First-principles data

A (112̄0) slab of PtRbO₆I (space group P312) (5.2 Å thick film) was studied in HSE06, where its E_surf equals 0.9 J/m^2. Within GGA-PBEsol, a neutral germanium-on-bismuth antisite (Ge_Bi) (5-fold site) in Ba₂GeBi₅ (space group I4mm) (32-atom host supercell) is found to have a D(E) averaged from about 0.4 eV below to about 0.4 eV above EF of 0.516 states/eV per atom. Within OFR2, Zr substituting for Ti in Hf3TiAl8 (space group R3m) (1 in 4) is found to have a D(E) averaged from about 0.4 eV below to about 0.4 eV above EF of 0.386 states/eV per atom. A sheet of MgSnSi2O6 (space group R3) (2 layers) was studied in rev-vdW-DF2, where its cleavage energy Ecl equals 0.2 J/m^2.